* a Si dangling bond (backed by two C and one N) near the interface of nitrided SiO2 on 4H-SiC(11-20), 0.6 Å into the 4H-SiC from interface 1, total charge 0, reaction: Si-H → bare Si + H in a nearby bond: HSE06 + transition-state theory with a kT/h prefactor (remark: one path at one site in one model; the bonds that change differ from those named; this method missed its lab check) log10 of the zero-point-corrected forward rate per second (at 125 °C) -27.5, log10 of the zero-point-corrected forward rate per second (at 400 °C) -10.8, log10 of the zero-point-corrected reverse rate per second (at 125 °C) 6.4, log10 of the zero-point-corrected reverse rate per second (at 400 °C) 9.3
* normal Si–Si bond in the vicinity of the Si(001)-SiO2 interface (model no. 3), 1.6 Å into the Si from interface 1, total charge 0, reaction: Si-Si + HF → Si-F + H-Si: r2SCAN + transition-state theory with a kT/h prefactor (remark: one path at one site in one model; an end point may not be fully relaxed; not checked against measurements) log10 of the zero-point-corrected forward rate per second (at 125 °C) -7.9, log10 of the zero-point-corrected forward rate per second (at 400 °C) 0.9, log10 of the zero-point-corrected reverse rate per second (at 125 °C) -11.6, log10 of the zero-point-corrected reverse rate per second (at 400 °C) -1.4
* regular O atom near the a-Al2O3/a-InGa3Zn2O8 interface, 1.9 Å into the amorphous Al2O3 from interface 1, total charge +1, reaction: O-H → H on another O, sought towards the channel's middle: HSE06 + transition-state theory with a kT/h prefactor (remark: one path at one site in one model; may include a change elsewhere in the stack; not checked against measurements) log10 of the zero-point-corrected forward rate per second (at 125 °C) 1.5, log10 of the zero-point-corrected forward rate per second (at 400 °C) 6.4, log10 of the zero-point-corrected reverse rate per second (at 125 °C) 6.1, log10 of the zero-point-corrected reverse rate per second (at 400 °C) 9.1
* oxygen vacancy near the a-SiO2/a-InGaZnO4 interface (model 2), 0.4 Å into the amorphous SiO2 from interface 1, total charge +2, reaction: H in the O vacancy + H on a nearby anion → the vacancy + H2: HSE06 + transition-state theory with a kT/h prefactor (remark: one path at one site in one model; no saddle lies above both ends; not checked against measurements) log10 of the zero-point-corrected forward rate per second (at 125 °C) -9.1, log10 of the zero-point-corrected forward rate per second (at 400 °C) 0.1